{"compound": "vacuum-separated HfO₂ (010) slab containing 3 cation layers and constructed from the monoclinic structure (space group P21/c)", "system": "bare", "method": "r2SCAN+rVV10", "remark": "not checked against measurements; it may have no barrier to the lower form; only metastable; the k-mesh can miss a band edge", "EA (bulk band edge, mean of both faces) [eV]": 3.62}
{"compound": "free-standing (111) slab of polar orthorhombic (Pca21) Hf₀.₅Zr₀.₅O₂ with 3 cation layers", "system": "polar axis c, Hf and Zr in alternate planes, with 1 × (F⁻ added on the positive face and O replaced by F on the negative face) per 45 Å² cell", "method": "one-shot HSE06 on r2SCAN+rVV10 orbitals and geometries", "remark": "not checked against measurements; the k-mesh can miss a band edge", "electron affinity from the bulk CBM at the positive polar surface [eV]": 2.65, "electron affinity from the bulk CBM at the negative polar surface [eV]": 2.27}
{"compound": "free-standing (010) slab of polar orthorhombic (Pca21) ZrO₂ with 6 cation layers", "system": "polar axis c, with 1 × (O added as a peroxide) on each face per 27 Å² cell", "method": "one-shot HSE06 on r2SCAN+rVV10 orbitals and geometries", "remark": "not checked against measurements; the k-mesh can miss a band edge", "EA (bulk band edge, mean of both faces) [eV]": 2.82}
{"compound": "a free-standing (01-11) film of 3 cation layers cut from hexagonal (P-3m1) La2O3", "system": "indexed on a 3.9 × 3.9 × 6.1 Å cell, bare", "method": "one-shot HSE06 on r2SCAN+rVV10 orbitals and geometries", "remark": "not checked against measurements; the k-mesh can miss a band edge", "EA (bulk band edge, mean of both faces) [eV]": 0.23}
{"compound": "(100) slab in vacuum with 8 cation layers cleaved from bulk rock-salt MgO (space group Fm-3m)", "system": "at -2% biaxial strain, bare", "method": "HSE06 on r2SCAN+rVV10 geometries", "remark": "not checked against measurements; the k-mesh can miss a band edge", "EA (bulk band edge, mean of both faces) [eV]": -0.88}
{"compound": "free-standing slab model of the anatase (I41/amd) TiO₂ (001) surface containing 6 cation layers", "system": "2×2 cell, with 3 HF taken up on each face per 57 Å² cell", "method": "one-shot HSE06 on r2SCAN+rVV10 orbitals and geometries", "remark": "not checked against measurements; sensitive to the arrangement of H; one-shot gaps come out too wide in this compound; the k-mesh can miss a band edge", "EA (bulk band edge, mean of both faces) [eV]": 4.44}